DFT results

DFT (PBEsol) gives random substitution of molybdenum by magnesium in cubic Mo (molybdenum) in Im$\bar{3}$m (concentration of 3.0 per 100 host sites) a typical nearest-neighbour Mg–Mg separation of 5.32 Å, a typical interatomic distance from magnesium to the closest molybdenum atom of 2.74 Å and a typical nearest-neighbour Mo–Mo separation of 2.68 Å.